Computed values

[r2SCAN+rVV10] clean Ru(0001), band of the C-H stretch of CH bonded to two C and Ru (the higher in wavenumber of 2 such; one mode per cell) at the reacting site after the step Cu(acac)2 → Cu(acac)* + acac*, 1.0 nm² surface cell (remark: such values missed their lab check in r2SCAN+rVV10; the product may have lower forms): harmonic frequency ω = 3151 cm-1, Morse-corrected vibrational frequency = 3022 cm-1, harmonic wavenumber after deuteration (H → D) = 2321 cm-1
[G0W0 from r2SCAN + r2SCAN relaxation energies] ordered Hf0.5Zr0.5O2 (P-1), interstitial Pd, ordered phase of the alloy (remark: a lower state may be missing; less sure for a partly filled d or f shell; the host's gap may be too narrow; not converged with the cell's size; not checked against measurements): (0/−2) thermodynamic transition level above the valence band edge = 4.99 eV
[r2SCAN molecular dynamics] α-quartz SiO2(0001) with 9.7 geminal silanols per nm², after 6.3 exchanges per nm² of OH for F, one impact of a neutral 50 eV Ar atom, incident along the normal, aimed at a point 0.1 Å from the highest Si atom, on a line that passes 1.10 Å from F 0.1 Å above the top and 1.50 Å from O 0.4 Å below the top, slab at 0 K (remark: one trajectory, not a mean): Ar projectile depth at deepest penetration (from the topmost host atom, positive downward) = -0.03 Å, closest approach d_min of the incident particle to any F atom = 1.58 Å, closest approach d_min of the incident particle to any H atom = 1.87 Å, closest approach d_min of the incident particle to any O atom = 1.75 Å, closest approach d_min of the incident particle to any Si atom = 1.47 Å, maximum Si recoil energy in the slab = 9.88 eV
[HSE] HfO2 (hafnia) (Pca21), interstitial Cr, lowest-energy structure on the migration pathway (remark: not checked against measurements): Ω_rel at q = 0 = 10.8 Å^3
[GGA-PBEsol] Al diffusion along the Σ13 (431)[-111] symmetric tilt grain boundary in bcc Mo (remark: the same calculation in r2SCAN missed its lab check): diffusion barrier of the Al_MoV_Mo pair along [-111] = 0.97 eV, diffusion barrier of the Al_MoV_Mo pair along [2-57] = 1.21 eV, Em(Al_i) along [-111], interstitial or interstitialcy = 0.85 eV, Em(Al_i) along [2-57], interstitial or interstitialcy = 1.51 eV
[rev-vdW-DF2] the reaction Ni(tmeda)Cl2* → Ni(tmeda)Cl* + Cl* on Ni/Si-terminated NiSi(111) precovered with 2.6 Si per nm², 1.54 nm² cell, tmeda: tetramethylethylenediamine (remark: this method missed its lab check on clean surfaces' barriers; the surface itself rearranges; further bonds break past the saddle; it binds differently on the clean surface): ΔΔE_TS (covered − clean, each vs. gas phase) = 0.39 eV
[harmonic transition-state theory on r2SCAN+rVV10//rev-vdW-DF2] reaction Ir(EtCp)(chd)* → Ir(cyclo[CH2CHCHCHCHCH])(EtCp)* + H* on Ir(111) precovered with 5.0 O per nm², 1.61 nm² cell, chd: 1,3-cyclohexadiene (remark: the same calculation in rev-vdW-DF2 missed its lab check on clean surfaces' barriers; any barrier to entering the layer is left out; may be too fast, as any rise to the separated fragments isn't counted): log10 of the probability of reaction per impinging gas molecule at 300 °C, provided the layer does not block it = 0.0
[PBEsol (partly with r2SCAN force constants) + T-matrix and Boltzmann transport] alpha-aluminum oxide, interstitial P, direction-averaged, q = -1, n_def = 1e20 cm⁻³, carrier-phonon scattering not included (remark: the same calculation in r2SCAN missed its lab check on dopants that give free carriers; the defect's scattering is probably a little low): κ_lat at room temperature with defect-induced IFC changes alone (defect mass set to zero) = 23.8 W/(m·K)
[r2SCAN+rVV10] hydroxylated hexagonal-phase La2O3 (0001) (OH coverage = 10.0 nm⁻²), reaction O-La(C5H5)2* + H2O → O-La(C5H5)(OH)* + CpH (co-reactant's ligand exchange; following O-H* + LaCp3 → O-La(C5H5)2* + CpH; the grafted La is bonded to one O and two OH of the surface), 1.20 nm² supercell (remark: the reference surface relaxed to a lower form; the surface rearranged as it relaxed): bond distance of the new La-O bond in the product state = 2.31 Å
[LC-ωPBE-D3(BJ)/SMD//B3LYP-D4] hydrolysis of the Si–H bond of the silicon cluster model SiH(SiH3)(OH)-H in water, 3 additional explicit water molecules, pure water, associative mechanism (remark: this method missed its lab check): ΔGRC relative to isolated reactants (T = 25 °C) = 15.4 kJ mol⁻¹, relative Gibbs energy of the intermediate adduct (25 °C, separated reactants taken as zero) = 94.1 kJ mol⁻¹, free energy of the Si–H cleavage/H-transfer transition state TS2 at 25 °C relative to the reactants at infinite separation = 106.8 kJ mol⁻¹, G(product complex) − G(separated reactants) at 25 °C = -68.4 kJ mol⁻¹
[BEEF-vdW on rev-vdW-DF2 geometries] clean β-Ga2O3(010), ordered monolayer of the thiol C12H26S (R-SH → RS* + H*, R = dodecyl, H* on a surface anion), areal density 4.37 nm⁻², 3-molecule supercell (remark: not checked against measurements; the uncoated surface has a lower, rebuilt form; includes a rearrangement of the surface): energy change per molecule on reaction of the gas with the uncoated surface (negative if energy is released) = -2.40 eV
[BEEF-vdW on rev-vdW-DF2 geometries] clean Ni(111), ordered monolayer of the amine C18H39N (R-NH2 → RNH2*, R = octadecyl), areal density 4.81 nm⁻², 1-molecule supercell (remark: this kind of calculation missed its lab check; such changes were mostly too negative): work function shift relative to the uncoated surface = -3.06 eV
[ωB97M-V/SMD//B3LYP-D4 with no outer waters] aqueous equilibrium [Cd(SO4)(H2O)5] + SO4²⁻ ⇌ [Cd(SO4)2(H2O)4]²⁻ + H2O, ligand, in any protonation state: sulfate (remark: this method missed its lab check; the method's mean absolute error on like measurements is 9.3 log units): log K for binding at 25 °C = 6.5, standard molar Gibbs energy of reaction at 25 °C = -37.0 kJ mol⁻¹
[HSE] cubic Y2O3 (Ia-3), Cl on O's site, charge -1, spin 1, about C1 symmetry, nucleus: O with 4 Y at 2.23 to 2.28 Å, 6.76 Å from the atom with the most spin: site-projected net spin of p character (PAW sphere) = 0.015 electrons
[HSE06 on r2SCAN geometries] amorphous Ga-Zn-O with Ga:Zn = 1:1, O atom (of a hydroxyl; neighbours Ga at 1.86 Å (which has 5 O), Zn at 1.94 Å (4 O); H at 0.983 Å; 0.98 Å from the defect) at interstitial H (charge -1; as a hydroxyl; nearest metals Zn at 2.4 Å, Ga at 2.5 Å, Ga at 2.6 Å, Zn at 2.7 Å and Ga at 3.0 Å) (remark: such values missed their lab check; a learned potential made the glass; metals trap two of the electrons; includes a lasting rearrangement of the glass; the sign means little, as η is near 1): C_Q (e²qQ/h) of ¹⁷O = 5.98 MHz, asymmetry parameter η of the electric field gradient tensor = 0.85
[r²SCAN] GaSb (gallium antimonide) (F-43m), Ga-site Fe at the 90° Sb-core Shockley partial, Burgers vector 1/6⟨112⟩, line along ⟨110⟩, glide plane (111), core structure: glide set, with the double-period reconstruction, one defect per 17.3 Å of line: distance between iron and its closest atom in the bulk, charge -1 = 2.61 Å, Löwdin atomic charge on Fe in the bulk (q = -1) = 0.85 e, local magnetic moment of Fe in the bulk host, charge state -1 (Hirshfeld partitioning) = 3.32 μB